First-principles data

When an unsupported 6-cation-layer (001) slab cleaved from ferroelectric o-HfO2 (Pca21) (polar axis c, 1×2 cell, with 2 × (OH⁻ added on the positive face and H⁺ added on the negative face), doped with 2 In for Hf and 1 O vacancy per 52 Å² cell, dopants in the outermost cation layer at the polarization's positive face) is calculated with PBEsol on r²SCAN+rVV10 geometries (remark: not checked against measurements; includes a lasting rearrangement of the host), the solution energy (taking up bixbyite In2O3 and giving off monoclinic HfO2) is -0.052 eV per In.